DD-RSH-CAM gives interstitial Au in α-quartz SiO2 in P3221 (remark: this charge state isn't settled) a nearest-neighbour Au–Si distance, charge state -2 of 2.47 Å and a nearest-neighbour Au–Si distance, charge state -3 of 2.41 Å.